amorphous LaAlO3 with one added Sn atom, q = +2, average of the lowest-energy sites of the cells; r2SCAN meta-GGA (remark: a learned potential made the glass); QTAIM charge of Sn: 1.33 e; total magnetization: 0.0 μ_B
an extra Sn atom in organosilicate glass (SiCOH) with one methyl group to each Si, charge +1, mean over cells' lowest sites; r2SCAN meta-GGA (remark: the glass is a bond-switching model); QTAIM charge of Sn: 0.84 e; total magnetization: 1 μ_B
NiSi2 (Fm-3m, no. 225), tin diffusion by exchange with a vacancy, replacing silicon, with a silicon-site vacancy as its partner; r2SCAN meta-GGA; Bader charge of Sn in the lowest-energy configuration: 0.60 e; Sn magnetic moment in the lowest-energy configuration: 0 μ_B; defect-induced volume change upon relaxation, lowest-energy state: 0.8 Å3; shortest Sn–Ni interatomic distance in the most stable configuration: 2.41 Å; shortest Sn–Si interatomic distance in the most stable configuration: 2.78 Å
hydroxylated monoclinic HfO2(-111) surface (2.3 terminal OH/nm², 2.3 bridging OH/nm²), Sn atom (in C4H13N2OSn; bonded to 2 N and O, and to 2 O of the surface) of the adsorbed product of the step O-Sn(NMe2)3* + H2O → O-Sn(NMe2)2(OH)* + HNMe2 (earlier: Sn(NMe2)4 binds at O-H and loses NMe2 as HNMe2), surface coverage 0.76 nm⁻²; r2SCAN on r2SCAN+rVV10 geometries (remark: the product may have lower forms); net Bader charge of the tin atom in the ground state: 2.28 e; net Bader charge of the core-ionized tin atom, core-hole charge included: 2.52 e; gain in QTAIM electron population of the adsorbate due to the core hole (exaggerates the charge transfer): 0.32
pristine aluminum (111) substrate, Sn atom (in C6H18N3Sn; bonded to 3 N, and to 2 Al of the surface) of reacted Sn(NMe2)4 (split into C6H18N3Sn (on Al) and C2H6N (on Al)), surface coverage 0.91 nm⁻²; r2SCAN on r2SCAN+rVV10 geometries (remark: other products may be lower); net Bader charge of the tin atom in the ground state: 0.43 e; net Bader charge of the core-ionized tin atom, core-hole charge included: 0.36 e; gain in QTAIM electron population of the adsorbate due to the core hole (exaggerates the charge transfer): 0.99
Mo3Si (Pm-3n), Sn migration by the interstitial mechanism; r2SCAN meta-GGA; Bader charge on Sn at the saddle point: -0.36 e; local magnetic moment on Sn in the transition state: 0 μ_B; relaxation volume at the saddle point: 32.4 Å3; minimum Sn-Si distance at the transition state: 2.39 Å; minimum Sn-Mo distance at the transition state: 2.43 Å
RuTi (Pm-3m, no. 221), tin diffusion by exchange with a vacancy, replacing ruthenium, with a ruthenium-site vacancy as its partner; r2SCAN meta-GGA (remark: a structure wasn't relaxed in its final electronic state); Bader charge of Sn in the lowest-energy configuration: -0.97 e; Sn magnetic moment in the lowest-energy configuration: 0 μ_B; defect-induced volume change upon relaxation, lowest-energy state: 4.6 Å3; shortest Sn–Ti interatomic distance in the most stable configuration: 2.74 Å; shortest Sn–Ru interatomic distance in the most stable configuration: 3.04 Å
amorphous HfO2 with one added Sn atom, q = +2, average of the lowest-energy sites of the cells; r2SCAN meta-GGA (remark: a learned potential made the glass); QTAIM charge of Sn: 1.42 e; total magnetization: 0.0 μ_B